First-principles data

Crystal; Symmetry; System; Functional; E_f [eV per atom]
Al5CoRh2W2; P-1; ordered, space group P-1; DFT (PBEsol); -0.46
Co2FeIn2Ir2Mn; P-4m2; -; r2SCAN meta-GGA; -0.16